Computed values

hexagonal Te2Se (P6_3mc), +3% uniaxial strain along [0001], other dimensions held; TASK; theoretical band gap 1.07 eV